Simulation summary

* MgTlO6Br (No. 149), using the MgTlO6I cell parameters: mTASK calculated band gap 0.3 eV
* Mg3Cd3S4Se2 (No. 99): PBEsol electron effective mass 0.27 m_e
* CuPt-ordered GaSb0.5As0.5, superlattice, 1/1 stacking: r2SCAN density 5.410 g/cm³, mean distance to the nearest neighbour 2.508 Å, lattice constant a 4.177 Å, lattice constant c 20.48 Å, mean distance from As to its 4 nearest neighbours 2.511 Å, mean distance from Sb to its 4 nearest neighbours 2.610 Å
* CdI2-type NiO2, [11-20]–[0001] shear strain: +4.5%: r2SCAN+D3(BJ) energy relative to the unstrained cell 0.641 meV/atom, shear stress 0.464 GPa
* ordered Sc0.75Ga0.25N (No. 47), +2.4% biaxial strain parallel to (010): r2SCAN longest distance from Sc to its first shell of neighbours 2.298 Å, strain normal to the (010) plane -1.561 %
* Hg3ZnSTe3 (No. 160): Stillinger-Weber (force field) bulk modulus 50 GPa
* GaAlAsSb (No. 156), -2.4% biaxial strain parallel to (0001): r2SCAN lattice constant a 4.063 Å, lattice constant c 6.950 Å, density 4.903 g/cm³, mean distance to the nearest neighbour 2.488 Å, shortest distance from Sb to its first shell of neighbours 2.564 Å, longest distance from Sb to its first shell of neighbours 2.676 Å
* ordered Mg0.5Hg0.5Te (No. 122): SCAN volume 34 Å³/atom
* I4Br3F (Imm2): PBEsol+D3 (remark: doubtful: it relaxed to a cell whose proportions differ from the given one's by over 8%) hole mass (harmonic mean over directions) 1.108 m_e, shear modulus (Hill average) 10.73 GPa, Young's modulus (Hill average) 27.85 GPa, highest zone-centre vibration of the computed cell 309.0 cm⁻¹, Poisson's ratio (Hill average) 0.298
* TiTaZn4 (No. 123), using the TiVZn4 cell parameters: PBEsol density of states within about 0.2 eV of the Fermi level 0.474 states/eV per atom, Drude plasma energy (mean over directions) 5.470 eV, Drude plasma energy (in the basal plane) 6.090 eV, Drude plasma energy (along c) 3.947 eV, resistivity times mean free path, ρλ (mean over directions) 10.63 10⁻¹⁶ Ω m², resistivity times mean free path, ρλ (in the basal plane) 8.573 10⁻¹⁶ Ω m²
* CsPN2 (No. 227): rVV10 (remark: without LO-TO splitting) highest zone-center phonon 1113 cm-1
* LaFeO3 (No. 74): HSE06 largest spin moment on one atom 4.186 μB [experimental value: LaFeO3 (orthorhombic perovskite, Pnma): ordered moment 4.4 μB (for Fe, neutron diffraction)]